Calculated properties

- complexation of [Fe(H2O)6]²⁺ by C10H12N2O8⁴⁻ in aqueous solution, forming [Fe(C10H12N2O8)]²⁻ and releasing 6 H2O, ligand, in any protonation state: ethylenediaminetetraacetate: PBE0-D3(BJ)/SMD//B3LYP-D4 with no outer waters (remark: the same calculation in ωB97M-V/SMD missed its lab check; the method's mean absolute error on like measurements is 10.0 log units) decadic logarithm of the complexation constant at 25 °C 44.8
- inner-sphere complexation of [Mn(H2O)6]²⁺ with I⁻ in water to give [MnI(H2O)5]⁺ and H2O: LC-ωPBE-D3(BJ)/SMD//B3LYP-D4 with no outer waters (remark: the same calculation in ωB97M-V/SMD missed its lab check; the method's mean absolute error on like measurements is 10.4 log units) decadic logarithm of the complexation constant at 25 °C 4.6
- aqueous equilibrium [Cu(C3H4N2)2]⁺ + C3H4N2 ⇌ [Cu(C3H4N2)3]⁺, ligand, in any protonation state: imidazole: r2SCAN-D4/SMD//B3LYP-D4 with no outer waters (remark: the same calculation in ωB97M-V/SMD missed its lab check; the method's mean absolute error on like measurements is 10.1 log units) decadic logarithm of the complexation constant at 25 °C -1.2
- complex formation in water ([CeF2(H2O)6]⁺ + F⁻ ⇄ [CeF3(H2O)4] + 2 H2O): ωB97M-V/SMD//B3LYP-D4 with no outer waters (remark: this method missed its lab check; the method's mean absolute error on like measurements is 9.3 log units) decadic logarithm of the complexation constant at 25 °C 12.6, Δ_rG° at 25 °C -72.0 kJ/mol
- aqueous complexation of [Cu(C2H8N2)2(H2O)2]²⁺ by C2H8N2 yielding [Cu(C2H8N2)3]²⁺ + 2 H2O, ligand, in any protonation state: ethylenediamine: LC-ωPBE-D3(BJ)/SMD//B3LYP-D4 with no outer waters (remark: the same calculation in ωB97M-V/SMD missed its lab check; the method's mean absolute error on like measurements is 10.4 log units) decadic logarithm of the complexation constant at 25 °C 3.1
- [Ru(C3H4N2)(H2O)5]²⁺(aq) + C3H4N2(aq) ⇌ [Ru(C3H4N2)2(H2O)4]²⁺(aq) + H2O, ligand, in any protonation state: imidazole: ωB97M-V/SMD//B3LYP-D4 with no outer waters (remark: this method missed its lab check; the method's mean absolute error on like measurements is 9.3 log units) decadic logarithm of the complexation constant at 25 °C 9.0, Δ_rG° at 25 °C -51.6 kJ/mol
- formation of [Pb(C2O4)2]²⁻ from [Pb(C2O4)(H2O)2] and C2O4²⁻ with release of 2 H2O in aqueous solution, ligand, in any protonation state: oxalate: PBE0-D3(BJ)/SMD//B3LYP-D4 with no outer waters (remark: the same calculation in ωB97M-V/SMD missed its lab check; the method's mean absolute error on like measurements is 10.0 log units) decadic logarithm of the complexation constant at 25 °C 8.0
- complexation equilibrium [Y(C2H4NO2)(H2O)6]²⁺ + C2H4NO2⁻ ⇌ [Y(C2H4NO2)2(H2O)4]⁺ + 2 H2O in water, ligand, in any protonation state: glycinate: ωB97M-V/SMD//B3LYP-D4 with 12 explicit outer waters (remark: this method missed its lab check; the method's mean absolute error on like measurements is 2.5 log units) decadic logarithm of the complexation constant at 25 °C 5.1, Δ_rG° at 25 °C -29.0 kJ/mol
- the aqueous equilibrium [Co(C2H4NO2)(H2O)4]²⁺ + C2H4NO2⁻ ⇌ [Co(C2H4NO2)2(H2O)2]⁺ + 2 H2O, ligand, in any protonation state: glycinate: LC-ωPBE-D3(BJ)/SMD//B3LYP-D4 with no outer waters (remark: the same calculation in ωB97M-V/SMD missed its lab check; the method's mean absolute error on like measurements is 10.4 log units) decadic logarithm of the complexation constant at 25 °C 26.1
- [Ru(NO3)(H2O)5]⁺(aq) + NO3⁻(aq) ⇌ [Ru(NO3)2(H2O)4](aq) + H2O, ligand, in any protonation state: nitrate: DLPNO-CCSD(T)/CBS//B3LYP-D4 plus ωB97M-V/SMD solvation with no outer waters (remark: the same calculation in ωB97M-V/SMD missed its lab check; the method's mean absolute error on like measurements is 9.5 log units) decadic logarithm of the complexation constant at 25 °C 2.3
- reaction [Ga(H2O)6]³⁺ + C10H8N2 ⇌ [Ga(C10H8N2)(H2O)4]³⁺ + 2 H2O in aqueous solution, ligand, in any protonation state: 2,2′-bipyridine: ωB97M-V/SMD//B3LYP-D4 with 12 explicit outer waters (remark: this method missed its lab check; the method's mean absolute error on like measurements is 2.5 log units) decadic logarithm of the complexation constant at 25 °C 8.1, Δ_rG° at 25 °C -46.5 kJ/mol
- formation of [Au(C2H2N3)2]⁻ from [Au(C2H3N3)(OH)] and C2H2N3⁻ in aqueous solution with release of H2O, ligand, in any protonation state: 1,2,4-triazole: LC-ωPBE-D3(BJ)/SMD//B3LYP-D4 with no outer waters (remark: the same calculation in ωB97M-V/SMD missed its lab check; the method's mean absolute error on like measurements is 10.4 log units) decadic logarithm of the complexation constant at 25 °C 14.9
- [Pd(C3H4N2)(H2O)3]²⁺(aq) + C3H4N2(aq) ⇌ [Pd(C3H4N2)2(H2O)2]²⁺(aq) + H2O, ligand, in any protonation state: imidazole: DLPNO-CCSD(T)/CBS//B3LYP-D4 plus ωB97M-V/SMD solvation with no outer waters (remark: the same calculation in ωB97M-V/SMD missed its lab check; the method's mean absolute error on like measurements is 9.5 log units) decadic logarithm of the complexation constant at 25 °C 13.6
- the aqueous equilibrium [Cu(H2O)4]⁺ + C6H18N4 ⇌ [Cu(C6H18N4)]⁺ + 4 H2O, ligand, in any protonation state: triethylenetetramine: DLPNO-CCSD(T)/CBS//B3LYP-D4 plus ωB97M-V/SMD solvation with no outer waters (remark: the same calculation in ωB97M-V/SMD missed its lab check; the method's mean absolute error on like measurements is 9.5 log units) decadic logarithm of the complexation constant at 25 °C 25.7
- [V(H2O)6]^3+ + H2PO4^- <=> [V(H2PO4)(H2O)5]^2+ + H2O (aqueous), ligand, in any protonation state: phosphate: LC-ωPBE-D3(BJ)/SMD//B3LYP-D4 with no outer waters (remark: the same calculation in ωB97M-V/SMD missed its lab check; the method's mean absolute error on like measurements is 10.4 log units) decadic logarithm of the complexation constant at 25 °C 11.5
- formation of [Sn(C6H4O2)2]²⁻ from [Sn(C6H4O2)(H2O)2] and C6H4O2²⁻ with release of 2 H2O in aqueous solution, ligand, in any protonation state: catecholate: ωB97M-V/SMD//B3LYP-D4 with 12 explicit outer waters (remark: this method missed its lab check; the method's mean absolute error on like measurements is 2.5 log units) decadic logarithm of the complexation constant at 25 °C 10.4, Δ_rG° at 25 °C -59.3 kJ/mol
- reaction [Ce(C2H4NO2)2(H2O)5]⁺ + C2H4NO2⁻ ⇌ [Ce(C2H4NO2)3(H2O)3] + 2 H2O in aqueous solution, ligand, in any protonation state: glycinate: ωB97M-V/SMD//B3LYP-D4 with no outer waters (remark: this method missed its lab check; the method's mean absolute error on like measurements is 9.3 log units) decadic logarithm of the complexation constant at 25 °C 7.4, Δ_rG° at 25 °C -42.3 kJ/mol